| formula | space group | case | theory | result |
|---|---|---|---|---|
| orthorhombic silicon(IV) sulfide | Ibam, no. 72 | H interstitial, Δμ at the growth limit of lowest defect ΔH_f | r2SCAN+rVV10 with HSE06 band edges | formation energy with the Fermi level at midgap 2.06 eV |
| CrGeS3 | P21/m | - | hybrid DFT (HSE06) | calculated single-layer band gap 0.56 eV |